{"compound": "LaPbO", "space_group": "P4/nmm", "method": "DFT (PBEsol)", "K_0 [GPa]": 62}
{"compound": "Al4Pt2Co", "space_group": "P2/m", "method": "PET-OMat-S (machine-learned potential)", "K_0 [GPa]": 151}
{"compound": "Zr3Te", "space_group": "P4/mmm", "method": "DFT (PBEsol)", "K_0 [GPa]": 109}
{"compound": "Ga2ZnIr3", "space_group": "P4/mmm", "method": "PET-MAD-S 1.6 (machine-learned potential)", "K_0 [GPa]": 214}
{"compound": "Bi2ZnF12", "space_group": "P-1", "method": "rVV10", "K_0 [GPa]": 25}
{"compound": "Ga6La3Si5Ge", "space_group": "R3", "method": "PET-OMat-S (machine-learned potential)", "K_0 [GPa]": 61}
{"compound": "RuCoCu2Al5", "space_group": "Imm2", "method": "PET-OMat-S (machine-learned potential)", "K_0 [GPa]": 97}
{"compound": "Bi3Ca3As2PSe3", "space_group": "Cm", "method": "DFT (PBEsol)", "K_0 [GPa]": 57}
{"compound": "PtCoNi6", "space_group": "P-6m2", "method": "DFT (PBEsol)", "K_0 [GPa]": 236}
{"compound": "Ag2BiSbF8", "space_group": "I4/mmm", "method": "PET-MAD-S 1.6 (machine-learned potential)", "K_0 [GPa]": 83}
{"compound": "RhLuLiSb", "space_group": "Imm2", "method": "DFT (PBEsol)", "K_0 [GPa]": 113}
{"compound": "Au6PdMg", "space_group": "Fmmm", "method": "PET-OMAD-S (machine-learned potential)", "K_0 [GPa]": 152}
{"compound": "RhAsP", "space_group": "P21/c", "method": "DFT (PBEsol)", "K_0 [GPa]": 169}
{"compound": "WV3Zr2", "space_group": "R-3m", "method": "MACE-MPA-0 (machine-learned potential)", "K_0 [GPa]": 133}
{"compound": "RhMnBaAsP", "space_group": "C2221", "method": "PET-OMat-S (machine-learned potential)", "K_0 [GPa]": 54}
{"compound": "Cd3BeSe4", "space_group": "P-43m", "method": "DFT (PBEsol)", "K_0 [GPa]": 58}
{"compound": "ordered Al0.5Ga0.5SbO4", "space_group": "Cm", "method": "MACE-MPA-0+D3(BJ) (machine-learned potential)", "K_0 [GPa]": 164}
{"compound": "AlCu2Ti", "space_group": "P63/mmc", "method": "EAM (force field)", "K_0 [GPa]": 78}
{"compound": "AuMgSb", "space_group": "F-43m", "method": "SevenNet-l3i5 (machine-learned potential)", "K_0 [GPa]": 70}
{"compound": "Cd2BeSeTe2", "space_group": "Imm2", "method": "DFT (PBEsol)", "K_0 [GPa]": 50}
{"compound": "Rh4WMg3", "space_group": "I4/mmm", "method": "MACE-MPA-0 (machine-learned potential)", "K_0 [GPa]": 145}
{"compound": "SnAu2In2", "space_group": "P-3m1", "method": "MACE-MPA-0 (machine-learned potential)", "K_0 [GPa]": 46}
{"compound": "SrGeF6", "space_group": "R-3m", "method": "DFT (PBEsol)", "K_0 [GPa]": 63}
{"compound": "Y4Au3Zn", "space_group": "P4/mmm", "method": "PET-OMat-S (machine-learned potential)", "K_0 [GPa]": 74}